Simulation summary

formula & symmetry & case & functional & density of states within about 0.2 eV of the Fermi level [states/eV per atom] \\
\hline
CaRh2TlPb & I4mm & at 5 GPa & r²SCAN & 0.405 \\